Computed values

formula; space group; system; functional; remark; substitution energy [eV]
Mg4Pd2GaAl; P-6m2; Au substituting for Pd (next to 3 Al and 8 Mg), 1 in 8; GGA-PBEsol; doubtful; 0.3